Calculated properties

r²SCAN predicts that Zr3Fe8Sn in No. 160 has a volume of 14.8 Å³ per atom.
r2SCAN+U predicts that BaCuFeAmO5 in No. 99 has a volume of 13.2 Å³ per atom.
r2SCAN+rVV10 gives Rb2TlGeBr5 in No. 36 a volume of 33.9 Å³ per atom.
r2SCAN+rVV10 gives NaTlCuBr3 in No. 11 a volume of 28.0 Å³ per atom.
r²SCAN predicts that LaNiRhP2 in No. 129 has a volume of 16.0 Å³ per atom.
r²SCAN gives NaAlSiS4 in Cmcm a volume of 22.2 Å³ per atom.
r²SCAN predicts that SrAuZn2In in No. 44 has a volume of 22.4 Å³ per atom.
r²SCAN predicts that Y2H4Se in No. 166 has a volume of 12.6 Å³ per atom.
r²SCAN predicts that Ti2RuAl3 in No. 194 has a volume of 15.4 Å³ per atom.
r²SCAN gives Fe4GaSb12 in No. 204 a volume of 23.0 Å³ per atom.
r2SCAN+U predicts that BiMo2F11 in Ibam has a volume of 14.4 Å³ per atom.
r2SCAN+U gives MgNiFe4O8 in No. 12 a volume of 10.5 Å³ per atom.